Mg$_2$SiO$_4$ [I4$_1$/amd, no. 141], Nb$_\text{Mg}$ defect, 1 in every 8 substituted by SCAN → net spin magnetic moment per cell 3 Bohr magnetons, maximum atom-resolved spin moment 2.044 Bohr magnetons
LiMgH$_3$ [R$\bar{3}$, no. 148], Zn$_\text{Li}$ defect, 1 in every 8 substituted by PBEsol (remark: doubtful) → net spin magnetic moment per cell 0.349 Bohr magnetons, maximum atom-resolved spin moment 0.069 Bohr magnetons
chalcopyrite CuAlS$_2$, Se$_\text{Al}$ defect, 1 in every 8 substituted by PBEsol (remark: doubtful) → net spin magnetic moment per cell 0.330 Bohr magnetons, maximum atom-resolved spin moment 0.067 Bohr magnetons
SrVP$_2$O$_8$ [C2/m, no. 12], neutral Va$_\text{Sr}$ defect, 48-atom supercell by r²SCAN → net spin magnetic moment per cell 2 Bohr magnetons, maximum atom-resolved spin moment 0.851 Bohr magnetons
P$_2$S$_5$ [C2/c, no. 15], As$_\text{S}$ defect (site 2 of 3), 1 in every 40 substituted by rVV10 → net spin magnetic moment per cell 1 Bohr magnetons, maximum atom-resolved spin moment 0.134 Bohr magnetons
Ca$_3$Sb$_2$S$_4$Te$_2$ [R$\bar{3}$m, no. 166], P$_\text{S}$ defect (next to 3 Ca and 3 Sb), 1 in every 16 substituted by r2SCAN+D3(BJ) → net spin magnetic moment per cell 1 Bohr magnetons, maximum atom-resolved spin moment 0.202 Bohr magnetons
Ti$_4$CrCN$_4$ [R$\bar{3}$m, no. 166], neutral V$_\text{N}$ defect (next to 3 Cr and 3 Ti), 40-atom supercell by HSE06 → net spin magnetic moment per cell 6.444 Bohr magnetons, maximum atom-resolved spin moment 2.477 Bohr magnetons
WMo$_3$ [Fm$\bar{3}$m, no. 225], Fe$_\text{Mo}$ defect (next to 4 Mo and 4 W), with 4.17% iron by PBEsol (remark: doubtful: the moment doesn't fit the electron count, so bands are partly filled on this k-mesh) → net spin magnetic moment per cell 3.029 Bohr magnetons, maximum atom-resolved spin moment 2.248 Bohr magnetons
Al4P2AsSb [I-4], neutral P vacancy (site 1 of 2), 40-atom cell by LAK → net spin magnetic moment per cell 1 Bohr magnetons, maximum atom-resolved spin moment 0.043 Bohr magnetons
Sr$_3$MoO$_6$ [R$\bar{3}$, no. 148], K$_\text{Sr}$ defect, 1 in every 12 substituted by r2SCAN+D3(BJ)-ATM → net spin magnetic moment per cell 1 Bohr magnetons, maximum atom-resolved spin moment 0.532 Bohr magnetons
YBiO$_2$F$_2$ [P$\bar{4}$m2, no. 115], neutral V$_\text{F}$ defect, 24-atom supercell by r²SCAN → net spin magnetic moment per cell 1 Bohr magnetons, maximum atom-resolved spin moment 0.139 Bohr magnetons
β-GaSe, Ta$_\text{Se}$ defect, 1 in every 16 substituted by RS-DDH → net spin magnetic moment per cell 1 Bohr magnetons, maximum atom-resolved spin moment 0.551 Bohr magnetons
Ca$_2$BiTaO$_6$ [R$\bar{3}$, no. 148], Sn$_\text{Bi}$ defect, 1 in every 4 substituted by HSE06 (remark: doubtful) → net spin magnetic moment per cell 0.000 Bohr magnetons, maximum atom-resolved spin moment 0.000 Bohr magnetons
RbCuO [I4/mmm], Sr substituting for Rb, 1 in 12 by r²SCAN (remark: doubtful) → net spin magnetic moment per cell 0.333 Bohr magnetons, maximum atom-resolved spin moment 0.007 Bohr magnetons
Al6As5Sb [Pm], neutral Al vacancy (site 2 of 6), 24-atom cell by MGGAC (remark: doubtful: the moment doesn't fit the electron count, so bands are partly filled on this k-mesh) → net spin magnetic moment per cell 2.369 Bohr magnetons, maximum atom-resolved spin moment 0.305 Bohr magnetons
KB2TaO6 [Pmn21], neutral B vacancy, 40-atom cell by r2SCAN+D3(BJ)-ATM → net spin magnetic moment per cell 1 Bohr magnetons, maximum atom-resolved spin moment 0.420 Bohr magnetons
MnBi$_2$Se$_4$ [I4$_1$/amd, no. 141], neutral V$_\text{Se}$ defect, 28-atom supercell by HSE06 → net spin magnetic moment per cell 0.000 Bohr magnetons, maximum atom-resolved spin moment 4.520 Bohr magnetons
Rb5AgSb2 [R-3m], neutral Rb vacancy (next to 8 Rb and 6 Sb), 32-atom cell by PBEsol+D3(BJ) → net spin magnetic moment per cell 0.988 Bohr magnetons, maximum atom-resolved spin moment 0.105 Bohr magnetons
Ti2VO6 [P42/mnm], neutral V vacancy, 36-atom cell by r²SCAN (remark: doubtful) → net spin magnetic moment per cell 0.000 Bohr magnetons, maximum atom-resolved spin moment 0.000 Bohr magnetons
LaYO$_2$Te [I4mm, no. 107], As$_\text{Te}$ defect, 1 in every 5 substituted by PBEsol (remark: doubtful) → net spin magnetic moment per cell 0.369 Bohr magnetons, maximum atom-resolved spin moment 0.158 Bohr magnetons
21R-SiC [R3m, no. 160], Bi$_\text{Si}$ defect (site 2 of 7), with 4.76% bismuth by r2SCAN+D4 (remark: doubtful: the cell isn't fully relaxed) → net spin magnetic moment per cell 0.288 Bohr magnetons, maximum atom-resolved spin moment 0.039 Bohr magnetons
beta-GaN, Cl$_\text{N}$ defect, 1 in every 16 substituted by LDA (remark: doubtful) → net spin magnetic moment per cell 0.000 Bohr magnetons
SrPb3Ti4O12 [Amm2], Ga substituting for Pb (site 1 of 3), 1 in 6 by r2SCAN+rVV10 (remark: doubtful: it relaxed to a cell whose proportions differ from the given one's by over 8%) → net spin magnetic moment per cell 1 Bohr magnetons, maximum atom-resolved spin moment 0.227 Bohr magnetons
Y$_3$CuGeS$_7$ [P6$_3$, no. 173], Cl$_\text{S}$ defect (site 2 of 3), 1 in every 28 substituted by r2SCAN+D3(BJ)-ATM → net spin magnetic moment per cell 1 Bohr magnetons, maximum atom-resolved spin moment 0.232 Bohr magnetons
GeS2 [P42/nmc], Bi substituting for S, 1 in 16 by LDA (remark: doubtful) → net spin magnetic moment per cell 0.334 Bohr magnetons, maximum atom-resolved spin moment 0.088 Bohr magnetons
K$_2$BaSnI$_6$ [R3, no. 146], Ca$_\text{K}$ defect (site 1 of 2), 1 in every 6 substituted by PBEsol → net spin magnetic moment per cell 1 Bohr magnetons, maximum atom-resolved spin moment 0.349 Bohr magnetons
RbScTl$_2$I$_6$ [R3, no. 146], Pb$_\text{Tl}$ defect (site 1 of 2), 1 in every 6 substituted by HSE06 (remark: doubtful) → net spin magnetic moment per cell 1 Bohr magnetons
CsMnCrF$_6$ [P312, no. 149], neutral Mn$_\text{i}$ defect, 27-atom supercell by TASK → net spin magnetic moment per cell 31 Bohr magnetons, maximum atom-resolved spin moment 4.688 Bohr magnetons
BeH$_2$O$_2$ [P2$_1$2$_1$2$_1$, no. 19], P$_\text{O}$ defect (site 2 of 2), 1 in every 16 substituted by r²SCAN (remark: doubtful: the cell isn't fully relaxed) → net spin magnetic moment per cell 1 Bohr magnetons, maximum atom-resolved spin moment 0.115 Bohr magnetons
Cd$_3$In$_2$O$_6$ [R3m, no. 160], P$_\text{O}$ defect (site 3 of 6), with 5.56% phosphorus by PBEsol (remark: doubtful: the moment doesn't fit the electron count, so bands are partly filled on this k-mesh) → net spin magnetic moment per cell 0.875 Bohr magnetons, maximum atom-resolved spin moment 0.267 Bohr magnetons
Cs2SnBrI3 [Immm], neutral Sn vacancy, 35-atom cell by LDA (remark: doubtful) → net spin magnetic moment per cell 0.429 Bohr magnetons, maximum atom-resolved spin moment 0.052 Bohr magnetons
zinc-blende SiGe [F$\bar{4}$3m, no. 216], substitutional vanadium impurity at the Si site, 1 in every 27 substituted by PBEsol (remark: doubtful: the moment doesn't fit the electron count, so bands are partly filled on this k-mesh) → net spin magnetic moment per cell 1.75 Bohr magnetons, maximum atom-resolved spin moment 1.421 Bohr magnetons